| Formula | Space group | Case | Method | Remark | Result |
|---|---|---|---|---|---|
| Sc4Ir2Au | R-3m | Mg substituting for Sc (11-fold site), 1 in 16 | HSE | - | average DOS within approximately ±0.4 eV of the Fermi level 0.471 states/eV per atom |
| La2Ru3Co | #166 | neutral O interstitial (O_i), 24-atom simulation cell | r²SCAN | - | average DOS within approximately ±0.4 eV of the Fermi level 0.908 states/eV per atom; spin polarization near the Fermi level -14.83 %; net spin magnetisation per cell 3.595 μB; maximum local spin moment 1.498 μB |
| Y4IrSi7 | #63 | pair in the far arrangement | r²SCAN+rVV10 | doubtful | average DOS within approximately ±0.4 eV of the Fermi level 0.324 states/eV per atom |
| RhCo5Pt2 | #139 | - | r²SCAN+rVV10 | - | average DOS within approximately ±0.4 eV of the Fermi level 0.835 states/eV per atom; spin polarization near the Fermi level -66.74 %; maximum local spin moment 2.171 μB |
| 6R-TaS2 | - | Ce atom occupying a Ta lattice site (Ce_Ta) (site 2 of 2), 1 out of 8 | BEEF-vdW | - | average DOS within approximately ±0.4 eV of the Fermi level 0.610 states/eV per atom |
| K3Pt2O4 | #63 | neutral K monovacancy (V_K) (6-fold site), 36-atom simulation cell | BEEF-vdW | - | average DOS within approximately ±0.4 eV of the Fermi level 0.548 states/eV per atom |
| VTa2NbC4 | R-3m | W substituting for Nb, 1 in 4 | r²SCAN+rVV10 | - | average DOS within approximately ±0.4 eV of the Fermi level 0.367 states/eV per atom |
| Sn3Ge3Si2 | #6 | Sb atom occupying a Sn lattice site (Sb_Sn) (next to 3 Ge and 1 Sn), 1 out of 12 | r²SCAN+SOC | doubtful | average DOS within approximately ±0.4 eV of the Fermi level 0.152 states/eV per atom |
| MgCrFe2B4 | #47 | - | r²SCAN | - | average DOS within approximately ±0.4 eV of the Fermi level 0.328 states/eV per atom; spin polarization near the Fermi level -18.60 %; maximum local spin moment 1.723 μB |
| Mg3RuPd2Sn3 | #189 | Ge atom occupying a Sn lattice site (Ge_Sn), 1 out of 9 | r²SCAN+rVV10 | - | average DOS within approximately ±0.4 eV of the Fermi level 0.400 states/eV per atom |
| LaScSn6 | P4/mmm | - | GGA-PBEsol | - | average DOS within approximately ±0.4 eV of the Fermi level 0.556 states/eV per atom |
| Sr5Ga2Al3Sn | P-6m2 | - | TASK | - | average DOS within approximately ±0.4 eV of the Fermi level 0.261 states/eV per atom |